DFT results

Ca4Se3Te [Cm] was studied in PBEsol (remark: doubtful), where its harmonic mean of the directional hole effective masses equals 1.961 mₑ.